Computed values

- Sc6PAs5 (C2/m), (010) surface, 11.4 Å film: r²SCAN+D3(BJ) calculated bandgap energy 0.00 eV
- (110) La₂AuP₂O surface (C2/m), 11.9 Å film: HSE06 calculated bandgap energy 0.83 eV
- monoclinic GeO2 (P21/c), (001) surface, 4.4 Å film: HSE06 calculated bandgap energy 3.50 eV [measured: bulk GeO2 (rutile, P42/mnm): band gap 4.68 eV]
- LiAlTe₂ (I4̄2d): HSE06@PBE calculated bandgap energy 2.98 eV
- Be₂SeTe (I4̄2d): r2SCAN calculated bandgap energy 2.63 eV
- (010) BaPtZn₃ surface (Cmc2₁), 6.0 Å film: HISS calculated bandgap energy 0.00 eV
- MgY2Rh3 (P-3m1), (10-10) surface, 12.1 Å film: HSE06 calculated bandgap energy 0.00 eV
- BPSe₄ (I4̄): r²SCAN+rVV10 calculated bandgap energy 1.48 eV